Simulation summary

1. Sn₃S₅Se (R3, no. 146): optB88-vdW calculated VBM–CBM gap 1.15 eV
2. WNb₇ (I4/mmm, no. 139): HSEsol calculated VBM–CBM gap 0.00 eV
3. Zr₂SrBaO₆ (P4/mmm, no. 123): DFT-r2SCAN calculated VBM–CBM gap 3.79 eV
4. Ag₂ScNaCl₆ (R3, no. 146), P = 6 GPa: RS-DDH calculated VBM–CBM gap 4.91 eV
5. NiPdSi2 (P4mm): DFT-HSE06 calculated VBM–CBM gap 0.00 eV
6. BiSbSe₃ (P2₁/m, no. 11): DFT-HSE06 calculated VBM–CBM gap 0.91 eV
7. CH₇N₇O₄ (Pc, no. 7), (001) in-plane biaxial strain of +1.2%: r²SCAN+D3(BJ) calculated VBM–CBM gap 2.70 eV
8. Nb (Im-3m), -1.6% biaxial strain in the (110) plane: HISS+SOC calculated VBM–CBM gap 0.00 eV; vs observed: unstrained Nb (Im-3m): band gap 0 eV (a metal, no gap)